Within scalar-relativistic PBE0, the Pd + Tl system (two neutral atoms in free space) (lowest-energy electronic solution found, head-on encounter, energy as E$_{CM}$) (remark: not checked against measurements; lacks spin-orbit coupling, which matters here) is found to have a r$_{min}$(E = 1 eV) of 2.024 Å, a r$_{min}$(E = 3 eV) of 1.928 Å, a r$_{min}$(E = 10 eV) of 1.751 Å, a r$_{min}$(E = 30 eV) of 1.536 Å, a r$_{min}$(E = 100 eV) of 1.263 Å and a r$_{min}$(E = 300 eV) of 1.006 Å.